First-principles data

polar orthorhombic (Pca21) ZrO2 with Sn on 6.25% of the cation sites, stress-free, one quasi-random Zr30Sn2O64 cell, single domain, axis 1 the long one and 3 along the polarization as counted from fluorite / r2SCAN+rVV10 (remark: not checked against measurements) / piezoelectric constant d33 -3.4 pm/V / piezoelectric constant d31 -5.3 pm/V / piezoelectric constant d32 -2.9 pm/V / piezoelectric constant d15 -4.4 pm/V / piezoelectric constant d24 7.0 pm/V / piezoelectric constant d33,f of a clamped film (along c) -5.62 pm/V
AlN (wurtzite), Sc content 33.3% of all cation sites, Sc in alternate (0001) layers only, fully relaxed Al32Sc16N48 supercell, single-domain / DFT-r2SCAN / piezoelectric constant d33 13.3 pm/V / piezoelectric constant d31 -5.2 pm/V / piezoelectric constant d15 -3.1 pm/V / piezoelectric constant d33,f of a clamped film (along c) 7.77 pm/V
wurtzite AlN co-doped with Mg (8.33% of cation sites) and Si (8.33% of cation sites), zero external stress, random alloy modelled by one Al40Mg4Si4N48 SQS, no domain walls / r2SCAN+rVV10 (remark: this method missed its lab check) / piezoelectric constant d33 5.4 pm/V / piezoelectric constant d31 -2.2 pm/V / piezoelectric constant d15 -2.7 pm/V / piezoelectric constant d33,f of a clamped film (along c) 4.10 pm/V
arsenic-substituted Al0.75Sc0.25N in the wurtzite structure at an anion-site concentration of 4.17%, zero external stress, random alloy modelled by one Al36Sc12N46As2 SQS, no domain walls / DFT-PBEsol (remark: the same calculation in r2SCAN+rVV10 missed its lab check) / piezoelectric constant d33 13.5 pm/V / piezoelectric constant d31 -5.1 pm/V / piezoelectric constant d15 -3.0 pm/V / piezoelectric constant d33,f of a clamped film (along c) 8.65 pm/V